Simulation summary

With r2SCAN, we obtain for Er on In's site in wurtzite InN (P63mc) a distance between Er and its nearest neighbor N in the 0 charge state of 2.21 angstrom and an Er off-site displacement, q = 0 of 0.02 angstrom.